First-principles data

formula; space group; case; functional; result; measured
CuAu-type NaBi; -; -; GGA-PBEsol; "a-axis lattice constant 3.364 Å; lattice parameter c 4.897 Å; mass per unit volume 6.953 g/cc; average nearest-neighbour interatomic distance 3.364 Å"; a = 3.47, c = 4.81 Å (NaBi type), density = 6.65 g/cm³ (X-ray)
Si4GeC3; P-43m; +1% uniaxial strain along [111]; GGA-PBE; "a-axis lattice constant 4.696 Å; mass per unit volume 3.545 g/cc; average nearest-neighbour interatomic distance 2.005 Å; shortest bond length from Ge to its first coordination sphere 2.218 Å; longest Ge bond length in the first coordination shell 2.224 Å; average Poisson strain -0.166 %"; -